Computed values

Compound & Space group & Theory & Result \\
\hline
AuNi$_{3}$Sn$_{4}$Y$_{2}$ & P$\bar{4}$m2, #115 & r²SCAN & density 8.52 g/cm³ \\
Ga$_{3}$Ti$_{5}$Zn & P6$_{3}$/mcm, #193 & r²SCAN & largest spin moment within a sphere 0.51 μB \\
ordered Sr$_{0.5}$Ca$_{0.5}$Br$_{2}$ & P2/m, #10 & r2SCAN+rVV10 & field gradient Vzz (Sr) 3.31 ×10²¹ V/m²; field gradient's asymmetry (Sr) 0.26; quadrupole coupling size (Sr) 24.4 MHz; highest NQR line (Sr) 4.04 MHz; field gradient Vzz (Ca) 1.15 ×10²¹ V/m²; field gradient's asymmetry (Ca) 0.17 \\
LaPd$_{9}$Zr$_{2}$ & P4/mmm, #123 & r²SCAN & reflectance (450 nm) 62 %; reflectance (550 nm) 62 %; reflectance (633 nm) 58 %; reflectance (650 nm) 57 % \\
C$_{34}$H$_{31}$NO$_{2}$ & P1, #1 & HSE & theoretical band gap 4.9 eV \\
As$_{3}$CSe$_{3}$Y$_{8}$ & R$\bar{3}$m, #166 & r2SCAN+rVV10 & colour CIELAB (L*) 56; colour CIELAB (a*) -6; colour CIELAB (b*) -10; colour CIELAB (C*) 11 \\
As$_{4}$MoV & Cm, #8 & r²SCAN & mean Bader charge (V) 1.14 e; mean Bader charge (Mo) 0.76 e; mean Bader charge (As) -0.48 e \\
CeLaSi & I4/mmm, #139 & r²SCAN & unscreened plasma energy of free electrons 2.25 eV; least unscreened plasma energy over polarisations 1.73 eV; lowest plasmon 12.72 eV; sunlight absorbed by an opaque piece 44 %; daylight through a 10 nm film 24 %; width of hyperbolic range 0.00 eV \\
Co$_{2}$Hf$_{3}$Sc & Pmc2$_{1}$, #26 & r²SCAN & colour CIELAB (L*) 76; colour CIELAB (a*) 2; colour CIELAB (b*) -1; colour CIELAB (C*) 2 \\
H$_{2}$Mn$_{3}$NaO$_{12}$P$_{3}$ & C2/c, #15 & r2SCAN+U & volume 11 Å³/atom \\
ScZrInGa & P4mm & r²SCAN & quadrupole coupling size (Zr) 14.0 MHz; highest NQR line (Zr) 4.20 MHz; field gradient Vzz (In) -13.2 ×10²¹ V/m²; field gradient's asymmetry (In) 0.00; quadrupole coupling size (In) 247 MHz; highest NQR line (In) 41.1 MHz \\
In3GaTe4 & I-42m & r2SCAN+rVV10 & electrons per atom (filled shells, Te 5s) 1.7; band centre from the Fermi level (filled shells, Te 5s) -11.46 eV; electrons per atom (filled shells, Te 5p) 4.3; band centre from the Fermi level (filled shells, Te 5p) -3.03 eV \\
N$_{2}$SSc$_{6}$ & C2/m, #12 & r²SCAN & elastic constant (C44) 41.4 GPa; elastic constant (C55) 70.7 GPa; elastic constant (C66) 57.3 GPa; elastic constant (C15) -10.9 GPa; elastic constant (C25) 11.0 GPa; elastic constant (C35) 24.1 GPa \\
ordered CsSrSb$_{0.5}$P$_{0.5}$ & P4mm, #99 & r2SCAN+rVV10 & field gradient Vzz (Sr) -4.85 ×10²¹ V/m²; field gradient's asymmetry (Sr) 0.65; quadrupole coupling size (Sr) 35.8 MHz; highest NQR line (Sr) 5.75 MHz; field gradient Vzz (Sb) 5.79 ×10²¹ V/m²; field gradient's asymmetry (Sb) 0.00 \\
ordered SrI$_{0.5}$Br$_{1.5}$ & R$\bar{3}$m, #166 & HSE & theoretical band gap 5.1 eV \\
Ba2PdPt2 & Immm & r²SCAN & unscreened plasma energy of free electrons 2.14 eV; least unscreened plasma energy over polarisations 1.53 eV; lowest plasmon 21.75 eV; sunlight absorbed by an opaque piece 53 %; daylight through a 10 nm film 36 %; width of hyperbolic range 0.00 eV \\